With r2SCAN meta-GGA, we obtain for TiMnIrZn in F-43m a total magnetic moment per atom of 0.93 μ_B/atom. Calculations on K2 Mn1 S8 Zr3 in R3m with r²SCAN+rVV10 yield a total magnetic moment per atom of 0.00 μ_B/atom. With r2SCAN meta-GGA, we obtain for Pd6 Pt2 V3 in P-1 a total magnetic moment per atom of 0.00 μ_B/atom. With r2SCAN meta-GGA, we obtain for Ca2 O6 Tc1 Y1 in P21/c a total magnetic moment per atom of 0.20 μ_B/atom. With r2SCAN meta-GGA, we obtain for RuPt4 in I4/m a total magnetic moment per atom of 0.14 μ_B/atom. With r2SCAN meta-GGA, we obtain for Mg6 Sr1 Y5 in Immm a total magnetic moment per atom of 0.01 μ_B/atom. With r2SCAN meta-GGA, we obtain for Fe4 Ti1 Zn1 in F-43m a total magnetic moment per atom of 1.27 μ_B/atom. Calculations on Fe9 Sc1 Ta2 in R-3m with r2SCAN meta-GGA yield a total magnetic moment per atom of 1.52 μ_B/atom. Calculations on V12PdSn3 in Pmmm with r2SCAN meta-GGA yield a total magnetic moment per atom of 0.00 μ_B/atom. Calculations on Gd2 Ru1 Si2 in C2/m with r2SCAN meta-GGA yield a total magnetic moment per atom of 0.00 μ_B/atom. With r²SCAN+U, we obtain for F6 Mg1 Sr1 V1 in P-31c a total magnetic moment per atom of 0.33 μ_B/atom. Calculations on Ga5 Sc4 Ti1 in P4/mmm with r2SCAN meta-GGA yield a total magnetic moment per atom of 0.00 μ_B/atom. With r2SCAN meta-GGA, we obtain for CoNi2IrAl4 in R-3m a total magnetic moment per atom of 0.25 μ_B/atom. Calculations on Ac2 Li1 O6 W1 in P21/c with r²SCAN+U yield a total magnetic moment per atom of 0.00 μ_B/atom. With r2SCAN meta-GGA, we obtain for Hf3FeNi2 in Cmmm a total magnetic moment per atom of 0.23 μ_B/atom. Calculations on Fe2 Mg1 Zr6 in Immm with r2SCAN meta-GGA yield a total magnetic moment per atom of 0.00 μ_B/atom. Calculations on Ag1 Ga3 Sc3 in C2/m with r2SCAN meta-GGA yield a total magnetic moment per atom of 0.03 μ_B/atom. With r2SCAN meta-GGA, we obtain for Sc6 Y2 Zr1 in P6/mmm a total magnetic moment per atom of 0.00 μ_B/atom. Calculations on Gd1 Sb1 Te3 in R3m with r²SCAN+rVV10 yield a total magnetic moment per atom of 0.00 μ_B/atom. With r²SCAN+U, we obtain for Ba2 Cd1 Np1 O6 in P21/c a total magnetic moment per atom of 0.00 μ_B/atom. Calculations on Ca4 Ce1 N8 Pa3 in R-3m with r2SCAN meta-GGA yield a total magnetic moment per atom of 0.00 μ_B/atom. Calculations on Cu1 Ni2 Rh1 in P4/mmm with r2SCAN meta-GGA yield a total magnetic moment per atom of 0.57 μ_B/atom. Calculations on Cr2 Na2 Se6 V1 in C2/m with r2SCAN meta-GGA yield a total magnetic moment per atom of 0.64 μ_B/atom. Calculations on F6 Mo1 Ti1 in C2/m with r²SCAN+U yield a total magnetic moment per atom of 0.00 μ_B/atom.